We ran LDA on r2SCAN+rVV10 geometries on a ferroelectric o-phase (Pca21) HfO2 (001) layer between two grounded Ru (0001) contacts (8 cation planes thick, hcp Ru strained to fit the film, abrupt single-domain model, polarization counted from cubic fluorite, polarized from bottom to top, with one O moved from the film's outermost layer into the electrode at the top interface, one per 79 Å², neutral cell) (remark: the same calculation in r2SCAN+rVV10 missed its lab check; the electrode is strained by up to 6.4%) and found that its energy to transfer that O atom into the electrode is 4.10 eV.
We ran PBEsol with a finer k-mesh on r2SCAN+rVV10 geometries on a short-circuited CoSi2(001)/ZrO2(001)/CoSi2(001) capacitor with a ferroelectric Pca2_1 film and Co-terminated electrodes (8 cation planes thick, fluorite-type CoSi2 strained to fit the film, abrupt single-domain model, polarization counted from cubic fluorite, polarized from bottom to top, with one O moved from the film's outermost layer into the electrode at the bottom interface, one per 53 Å², neutral cell) (remark: the same calculation in r2SCAN+rVV10 missed its lab check) and found that its energy to transfer that O atom into the electrode is 2.36 eV.